DFT-r2SCAN run on Ca4Bi2O (#139), N-on-O substitution (N_O), 1 in 5 finished: ΔE_sub = 4.42 eV
DFT-r2SCAN run on WMoSe4 (#160), neutral Mo monovacancy (V_Mo), 24-atom cell, from the pure elements (remark: doubtful: it includes the strain energy of another functional's geometry) finished: formation energy = 5.56 eV
PBE0 run on ramsdellite TiO2 (#62), Pt-on-Ti substitution (Pt_Ti), 1 in 8 finished: calculated max. energy gap near E_F = 4.302 eV, calculated ε(lowest unoccupied) − ε(highest occupied) = 4.302 eV; vs measured: TiO2 (TiO2(B)): band gap = 3.0 eV (n-type)
DFT-PBEsol run on In2B2PSb3 (P-4m2) finished: V/N = 23.1 Å³/atom
DFT-HSE06 run on La3YGa4 (#123), neutral Ga on the La site (Ga_La) (8-fold site), 32-atom cell finished: DOS within ~0.4 eV of E_F = 0.504 states/eV per atom
DFT (LDA) run on Y3Sc2InN6(100) surface (#12), 10.0 Å film finished: ionization energy = 3.53 eV
HISS run on Cs2NiCl5 (I4mm), (100) surface, 14.4 Å film finished: calculated band gap = 2.10 eV
DFT-r2SCAN run on Hf5Pd3(110) surface (#123), 4.6 Å film finished: DOS within ~0.2 eV of E_F = 0.959 states/eV per atom